First-principles data

Within transition-state theory on PBE0-D3(BJ), the gas-phase reaction MoCp(allyl)(CO)2 + NH3 → MoCp(NH2)(CO)2 + propene (remark: not checked against measurements; the barrier from the reactants' complex may be much higher) is found to have a log10 of the rate per molecule in s⁻¹ at a co-reactant partial pressure of 100 Pa and 200 °C of -10.0, a log10 of the rate per molecule in s⁻¹ at a co-reactant partial pressure of 100 Pa and 300 °C of -7.8 and a log10 of the rate per molecule in s⁻¹ at a co-reactant partial pressure of 100 Pa and 400 °C of -6.3.

The reaction NMe2* + H* → HNMe2 (ligand's removal by adsorbed hydrogen; following HNMe2 → NMe2* + H*) on clean Ru(0001) (A = 1.01 nm² per surface cell) was studied in RPBE//r2SCAN+rVV10 (remark: not checked against measurements), where its activation energy equals 1.17 eV, its reverse barrier from the adsorbed products equals 1.22 eV and its overall energy barrier including desorption (largest rise from any state to a later one) equals 1.17 eV.

The reaction Ge-S + H2O → Ge-OH + H-S of one molecule with one Ge-S bond in amorphous phase of GeS$_2$ (for cleavage of one 2.15 Å bond selected for a low transition-state energy, where the attacked Ge has 3 S neighbors and the departing S has 2 Ge neighbors, with an Ge–S–Ge angle of 105°) was studied in r2SCAN+rVV10 (remark: this method missed its lab check on reaction energies; a learned potential made the glass; the attacked bond doesn't fully break), where its ΔG of reaction at 25 °C, 1 bar per gas equals -0.36 eV, its ΔG of reaction at 400 °C, 1 bar per gas equals 0.24 eV and its ΔG of reaction at 900 °C, 1 bar per gas equals 0.98 eV.

Within HSE06 on r2SCAN+rVV10 geometries, a free-standing (101) film of 8 cation layers cut from polar orthorhombic (Pca21) ZrO2 (polar axis c, at -1.5% biaxial strain, with 1 × (OH⁻ added on the positive face and H⁺ added on the negative face) per 36 Å² cell) (remark: not checked against measurements; rough, as the bare film leaves this phase) is found to have a ΔE per surface charge pair added by H$_2$O uptake, vs. the bare slab (negative if favorable) of -2.661 eV.

Within ωB97M-V//r2SCAN+rVV10, the reaction O-AlMeCl* + H2O + H2O → O-AlCl(OH)* + CH4 + H2O (co-reactant's ligand exchange; following O-H* + AlMe2Cl → O-AlMeCl* + CH4; the grafted Al is bonded to one O and one OH of the surface) on α-cristobalite SiO2(101) with 4.9 single silanols per nm² (1.63 nm² cell) (remark: r2SCAN+rVV10 missed its lab check on barriers) is found to have an activation barrier from the adsorbed state of 1.19 eV, an E$_{TS}$ relative to separated reactants of -0.44 eV, a reverse barrier from the adsorbed products of 1.92 eV and an overall energy barrier including desorption (largest rise from any state to a later one) of 1.70 eV.

Within HSE06+rVV10 on r2SCAN+rVV10 geometries, Li adatom on free-standing h-BN monolayer containing a four-atom nanopore (one N and its three nearest neighbours) with O in place of its 6 rim atoms (as-landed position, N$_{sheet}$ = 68 with PBC) is found to have an E$_{HOMO}$ − E$_{vac}$ (atom side) of -1.92 eV and a lowest unoccupied molecular orbital (LUMO) energy with respect to the vacuum on the atom's side of the sheet of -1.61 eV.

gaseous SiCl⁻ (triplet, anion of: chlorosilylidyne radical) was studied in ωB97X-D3(BJ), where its interatomic distance d(Si-Cl) equals 2.231 Å.

Re on Hf's site in monoclinic HfO2 in P21/c (net spin 0 μB at charge -3 and 1 μB at charge -4, in a metastable form at charge -3) was studied in DD-r2SCAN (remark: one charge is never the lowest (negative U); a lower electronic state was found; such values missed their lab check), where its emission linewidth at 0 K for electron capture by the -3 charge state equals 0.51 eV.

N(CH$_3$)$_2$ ligand loss, Hf(N(CH$_3$)$_2$)(NH$_3$)* → Hf(NH$_3$)* + N(CH$_3$)$_2$*, on the Hf/N-terminated (100) face of HfN was studied in optB88-vdW//rev-vdW-DF2 (remark: the same calculation in rev-vdW-DF2 missed its lab check; the program warned about an electronic state), where its activation barrier relative to the adsorbed reactant equals 1.29 eV.

the gas-phase reaction Rh(acac)3 + NH3 → Rh(NH2)(acac)2 + Hacac (acac: acetylacetonato) was studied in ωB97M(2)//PBE0-D3(BJ) (remark: not checked against measurements; the saddle lies below the separated products; a lower saddle may have been missed; the barrier from the reactants' complex may be much higher), where its single-step enthalpy of the transition state relative to separated reactants at 298 K equals 109.5 kJ mol⁻¹.

An O atom (bonded to 2 In and 1 Ga; to 2 In, 1 Ga and 1 Zn without the defect; 3.39 Å from the defect) at an O vacancy holding one H (charge +1; as H on metal; the missing O was bonded to 3 In and 1 Ga; nearest metals In at 2.2 Å, In at 2.3 Å, Zn at 2.8 Å, In at 2.8 Å and Ga at 3.3 Å) in amorphous In-Ga-Zn oxide (In:Ga:Zn = 4:1:1) was studied in r2SCAN (remark: not checked against measurements; a learned potential made the glass; without the cell's charged background, about 0.2 eV higher per unit of positive charge; with the core hole its sign may differ), where its initial-state oxygen 1s core-electron binding energy minus its mean value in the film without defects equals -0.22 eV and its O 1s binding energy shift without final-state effects, relative to the same atom in the absence of the defect equals -0.58 eV.

The reaction MoCl5 → MoCl4* + Cl* at a full inhibitor layer of acetylacetone (enol) (bound by Hacac + OH* → C5H7O2* + H2O; 2.8 per nm²) on w-CoO(0001) with a bridging OH density of 5.7 × 10¹⁴ cm⁻² (Co native oxide model) (cell footprint 1.40 nm², gas pressure set to 10 Pa) was studied in transition-state theory on optB88-vdW//r2SCAN+rVV10 (remark: not checked against measurements; a higher saddle may lie on the way; from a constrained structure, not a true saddle; its electronic state is in doubt; other bonds change too; this method nearly closes the oxide's gap; with estimated vibrations), where its lg(k$_{rev}$/s⁻¹), T = 400 °C equals 8.9.

The mean spectrum of 8 random O atoms in amorphous In-Ga-Zn oxide (In:Ga:Zn = 1:1:4) (defect-free, quenched sample 4, 1 eV broadening, energy scale calibrated to ZnO's measured peak) was studied in r2SCAN with a full core hole (remark: such values missed their lab check; a learned potential made the glass), where its oxygen K-edge XAS onset (0.25 Mb cross-section threshold) equals 531.83 eV, its centroid energy of the O K-edge absorption spectrum between 528 and 548 eV equals 538.44 eV, its O K-edge XAS peak position (1st of 2 peaks) equals 534.9 eV and its hν at the 2nd of 2 O K-edge absorption maxima equals 536.8 eV.

The band of the Ga-N stretch of NH2 bonded to Ga (mixed with the antisymmetric Ga-N stretch of NH bonded to three Ga; skeletal bend at NH bonded to three Ga; 6 modes per cell) on GaN(10$\bar{1}$0) passivated with one NH$_2$ group on every outermost Ga and one H atom on every outermost N (in-plane cell area of 1.0 nm²) was studied in PBEsol (remark: not checked against measurements), where its infrared intensity per cell for polarization perpendicular to the surface equals 95 km/mol.

Within ωB97X-D3(BJ), gaseous Mo(NtBu)Br (name: bromo(tert-butylimido)molybdenum) is found to have an interatomic distance d(Mo-N) of 1.712 Å, an interatomic distance d(Mo-Br) of 2.465 Å and a Br–Mo–N interatomic angle of 148 degrees.

Within r2SCAN, wurtzite AlN in which Hf replaces 4.17% of the cations and C replaces 4.17% of the anions (0 GPa, Al$_{46}$Hf$_2$C$_2$N$_{46}$ quasirandom supercell, single configuration) is found to have a piezoelectrically stiffened longitudinal sound velocity along the c axis of 10.28 km s⁻¹.